## ZrPd6Cu in P4/mmm
r2SCAN results
plasma frequency: 4.23 eV
rms Fermi velocity: 4.00 ×10⁵ m/s
resistivity times mean free path: 12.9 ×10⁻¹⁶ Ω m²
lowest plasma frequency: 3.88 eV
highest plasma frequency: 4.39 eV
resistivity times mean free path along best axis: 12.1 ×10⁻¹⁶ Ω m²